Simulation summary

Within r²SCAN+U+rVV10, Sr3CuNb2O9 (strontium copper niobium oxide) in No. 12 is found to have a heat of formation of -2.96 eV per atom.